Li2PbGeS3Se (space group Cmm2), Cm order with 44% unlike pairs; N12-SX (remark: doubtful: it includes the strain energy of another functional's geometry); energy relative to the Cm order with 50% unlike pairs 1.473 meV/atom
ordered SnS0.5Se1.5 (space group C2/m, monoclinic), C2/m order with 46% unlike pairs; optB88-vdW (remark: doubtful: it includes the strain energy of another functional's geometry); energy relative to the Cm order with 50% unlike pairs 0.303 meV/atom
CdAg2SiSeTe3 (space group Cm, monoclinic), P1 order with 50% unlike pairs; r2SCAN (remark: doubtful: the differences between the cells may be largely numerical noise or rounding); energy relative to the Cm order with 50% unlike pairs 0.086 meV/atom
SnAg2MgTe3Se (space group Amm2, orthorhombic), Cm order with 42% unlike pairs; PBE0 (remark: doubtful: it includes the strain energy of another functional's geometry); energy relative to the Cm order with 50% unlike pairs 7.028 meV/atom
ordered SnSe0.25S0.75 (space group Cm, monoclinic), Cm order with 40% unlike pairs; r2SCAN0 (remark: doubtful: it includes the strain energy of another functional's geometry); energy relative to the Cm order with 50% unlike pairs 0.723 meV/atom
BaMg2AsBi (space group P3m1); PBEsol; energy relative to the Cm order with 50% unlike pairs 0.012 meV/atom
Ag2CdGeSeTe3 (space group Ama2); r2SCAN; energy relative to the Cm order with 50% unlike pairs 5.442 meV/atom
Si2GeC3 (space group Cm, monoclinic), Cm order with 36% unlike pairs; GFN1-xTB (tight binding) (remark: doubtful: it includes the strain energy of another functional's geometry); energy relative to the Cm order with 50% unlike pairs 5.726 meV/atom
ordered Ga0.375Al0.625As (space group Cm, monoclinic), Cm order with 58% unlike pairs; PET-MAD-S 1.6 (machine-learned potential); energy relative to the Cm order with 50% unlike pairs 0.469 meV/atom